When CdPb3Te4 (space group C2/m) is calculated with PBEsol, the Voigt–Reuss–Hill shear modulus is 20.14 GPa, the modulus of elasticity (Hill average) is 52.87 GPa, the Poisson's ratio (Voigt–Reuss–Hill average) is 0.312, the longitudinal wave velocity of the polycrystalline aggregate is 3.011 km s⁻¹ and the polycrystalline shear wave velocity is 1.573 km s⁻¹.
We ran rVV10 on BiSb3S4Te2 (space group Cm) and found that its mean Bi–neighbor distance (6 nearest neighbors) is 2.893 Å and its mean Sb–neighbor distance (6 nearest neighbors) is 2.953 Å.
When SrCoO2 (space group P3121) is calculated with SCAN+rVV10, the highest spin moment of any atom is 2.590 Bohr magnetons.
When PbMgSnS3 (space group Imm2) is calculated with revTPSS, the theoretical lowest direct band-gap energy E_dir is 0.910 eV.
When HgP2 (space group P63/mmc) is calculated with LDA, the E_form is 0.04 eV atom⁻¹.
We ran rVV10 on Sn3TeS3Se2 (space group Cm) and found that its E_form is -0.32 eV atom⁻¹.
We ran HSE06 on HfFeGa5 (space group P4/mmm) (-1.2% uniaxial strain along [100]) and found that its lowest optical phonon frequency at Γ (imaginary shown as negative) is 100.8 cm⁻¹.
We ran OFR2 on AuKSe (space group Cmcm) and found that its E_form is -0.75 eV atom⁻¹.
We ran LAK on TaGeSi (space group F222) and found that its atomic volume is 15.8 Å^3/atom.
When InAl3As3Sb (space group P3m1) is calculated with r2SCAN, the effective mass of electrons is 0.12 m_e.
When Fr6H2BrCl3 (space group Cm) (+3% biaxial strain in the (100) plane) is calculated with HSE06, the atomic volume is 45.1 Å^3/atom.
We ran r2SCAN on MnK2F2Cl4 (space group I4/mmm) and found that its total magnetic moment per atom is 0.33 Bohr magnetons per atom.